{"compound": "clean 2×1-reconstructed Si(001) with two top layers of Ge", "system": "reaction SiHCl3(g) → SiHCl2* + Cl* (dissociative adsorption; the two halves go to the two atoms of one dimer) at whichever two nearby dimer atoms give the lowest path (bare Ge and bare Ge), 2.36 nm² surface cell", "method": "rev-vdW-DF2//r2SCAN+rVV10", "remark": "not checked against measurements", "adsorption energy of the reactant before it reacts (negative values mean binding) [eV]": -0.37, "product energy referenced to the separated reactants [eV]": -1.37}
{"compound": "bare Ru(0001) surface", "system": "reaction [C5H14NSi]* + Ta(NMe2)5 → NMe2* + [C5H14NSi]Ta(NMe2)4* (Ta(NMe2)5 = pentakis(dimethylamido)tantalum) at a full inhibitor layer of (dimethylamino)trimethylsilane (bound by SiMe3(NMe2) → SiC5H14N* + ½ H2; 1.9 per nm²), less one molecule per cell,, 10 Pa gas pressure, 1.57 nm² cell", "method": "transition-state theory on rev-vdW-DF2//r2SCAN+rVV10", "remark": "not checked against measurements; from a constrained structure, not a true saddle; with estimated vibrations", "decadic logarithm of the rate coefficient in s⁻¹ for reaction out of the adsorbed state at 250 °C": -23.5}
{"compound": "amorphous phase of In-Ga-Zn-O with 1:3:2 cation stoichiometry", "system": "Ga atom (bonded to 3 O and 1 H; to 4 O without the defect; 1.71 Å from the defect) at an O vacancy holding one H (charge +1; as H on metal; the missing O was bonded to 3 Ga; nearest metals Ga at 1.7 Å, Ga at 1.9 Å, Ga at 2.0 Å, Zn at 3.5 Å and Zn at 3.5 Å)", "method": "r2SCAN meta-GGA", "remark": "not checked against measurements; a learned potential made the glass; without the cell's charged background, about 0.2 eV higher per unit of positive charge; with the core hole its sign may differ", "Ga 1s binding energy shift in the initial-state approximation, relative to the Ga mean in the pristine film [eV]": 0.98, "initial-state gallium 1s core-electron binding energy minus that of the same atom without the defect [eV]": 0.89}
{"compound": "underdense amorphous InGaZnO4 of density 5.24 g/cm³", "system": "O atom (neighbours Ga at 1.90 Å (which has 4 O), Ga at 1.96 Å (3 O), Ga at 1.99 Å (4 O); 2.03 Å from the defect) at an O vacancy (charge 0; the missing O was bonded to 2 Ga and 1 Zn; nearest metals Ga at 1.7 Å, Ga at 1.8 Å, Zn at 1.9 Å, Zn at 2.9 Å and Zn at 3.6 Å), 1 eV smearing, energy calibration from the experimental ZnO peak position", "method": "LAK with a full core hole on r2SCAN geometries", "remark": "not checked against measurements; a learned potential made the glass", "O K-edge XAS peak cross-section (1st of 3 peaks) [Mb]": 1.06, "peak absorption cross section at the oxygen K edge (2nd peak out of 3) [Mb]": 0.86, "O K-edge XANES intensity at the top of peak 3 of 3 (as a cross section) [Mb]": 0.43}